DFT results

| formula | space group | case | method | enthalpy relative to the C2/m structure [meV/atom] |
|---|---|---|---|---|
| BiP | Pnma | at 0.5 GPa | MACE-MPA-0 (machine-learned potential) | 39.38 |